r²SCAN gives ZnHg3CdSe5 [Imm2] (at a pressure of 2 GPa) (remark: without LO-TO splitting) a highest zone-center phonon of 210 cm⁻¹.
PET-MAD-S 1.6 (machine-learned potential) gives Ga2Al3P2N3 [R3m] (remark: without LO-TO splitting) a highest zone-center phonon of 752 cm⁻¹.
r²SCAN gives NaSeO4 [P-1] (remark: without LO-TO splitting) a highest zone-center phonon of 962 cm⁻¹.
r²SCAN predicts that Al5N4P [I-4m2] (remark: without LO-TO splitting) has a highest zone-center phonon of 770 cm⁻¹.
MACE-MPA-0 (machine-learned potential) gives Ga4AlSb5 [Imm2] (+4.5% shear strain between [001] and [010]) (remark: without LO-TO splitting) a highest zone-center phonon of 289 cm⁻¹.
MACE-MPA-0 (machine-learned potential) predicts that Cu3Ga2Al [P4/mmm] (remark: without LO-TO splitting) has a highest zone-center phonon of 288 cm⁻¹.
r²SCAN gives Pb3SnS2Se2 [R-3m] (remark: without LO-TO splitting) a highest zone-center phonon of 222 cm⁻¹.
r²SCAN predicts that GaCoRuTi [F-43m] (at a pressure of 2 GPa) (remark: without LO-TO splitting) has a highest zone-center phonon of 270 cm⁻¹.
r²SCAN gives tetragonal diplatinum silicide (-2% strain applied along the [001] axis) (remark: without LO-TO splitting) a highest zone-center phonon of 337 cm⁻¹.
PBEsol gives AlGaP2 [P-4m2] (-1.5% strain applied along the [100] axis) (remark: without LO-TO splitting) a highest zone-center phonon of 438 cm⁻¹.
optPBE-vdW predicts that Ni3Nb [Pm-3m] (remark: without LO-TO splitting) has a highest zone-center phonon of 228 cm⁻¹.
PBEsol predicts that HgTi2 [I4/mmm] (remark: without LO-TO splitting) has a highest zone-center phonon of 266 cm⁻¹.
rev-vdW-DF2 predicts that Al2Ru [Fddd] (biaxially strained by +1% in the (100) plane, cell otherwise fixed) (remark: without LO-TO splitting) has a highest zone-center phonon of 444 cm⁻¹.
r²SCAN predicts that Al2ScN3 [Imm2] (remark: without LO-TO splitting) has a highest zone-center phonon of 697 cm⁻¹.
PBEsol gives Ba2MgTe2I2 [I4/mmm] (remark: without LO-TO splitting) a highest zone-center phonon of 265 cm⁻¹.
vdW-DF3-opt1 gives Na2TeI6 [P-31m] (remark: without LO-TO splitting) a highest zone-center phonon of 178 cm⁻¹.